| crystal | system | theory | remark | ⁷¹Ga quadrupolar coupling constant C_Q [MHz] |
|---|---|---|---|---|
| InGaZnO$_{4}$ (amorphous, quench rate = 270 K/ps) | Ga atom (bonded to 4 O; to 5 O without the defect; 2.07 Å from the defect) at an O vacancy (charge +2; the missing O was bonded to 2 Ga and 1 Zn; nearest metals Ga at 2.1 Å, Ga at 2.7 Å, Zn at 2.7 Å, Ga at 3.4 Å and Zn at 3.9 Å) | LAK on r²SCAN geometries | such values missed their lab check; a learned potential made the glass | 10.4 |